First-principles data

[r2SCAN] diffusion of the Ti self-interstitial along the coincidence interface of C54 TiSi2(001) with N-terminated wurtzite AlN(000-1), matched at 4:9 surface cells, rotated by 0.1°, AlN strained by 2.5% and 1.9%, with a the shortest axis and c the longest (remark: this method missed its lab check; an idealized interface; the defect's lowest form includes an antisite, and might come apart): defect segregation energy with respect to bulk TiSi2 (negative = bound) = -3.16 eV
[RPBE] interstitial F hopping along the (131) twin boundary in C54-type TiSi2, axis convention a < b < c (shortest to longest) (remark: not checked against measurements; some host atoms leave their sites in the lowest form): defect segregation energy with respect to bulk TiSi2 (negative = bound) = -0.97 eV
[PBEsol] diffusion of the Si self-interstitial along the coincidence interface of C54 TiSi2(001) with Ti-terminated TiN(111), surface cells 7:19, twist θ = 4.2°, ε(TiN) = -3.1% and -3.6%, a < b < c (remark: the same calculation in r2SCAN missed its lab check; an idealized interface; not relaxed in its magnetic state; the interface was relaxed in a higher electronic state): defect segregation energy with respect to bulk TiSi2 (negative = bound) = -2.38 eV